Computed values

When a top Sc atom (originally bonded to 5 F) carrying 1 PMe3 on fivefold site of ScF3(100) (1.62 nm² supercell) is calculated with r2SCAN+rVV10, the Bader charge of the Sc atom is 2.22 e, the total Bader charge of the ligands is 0.17 e, the outward displacement of the Sc atom is 0.12 Å, the length of the Sc atom's shortest bond to the surface is 2.02 Å and the number of the Sc atom's remaining bonds to the surface is 5.